formula  space group  system  theory  computed band gap by G0W0 to which the spectrum is moved [eV]
ZrSr4N4  #2  gap: G0W0, wavelength: 589, thickness: 500  G₀W₀@r²SCAN  1.84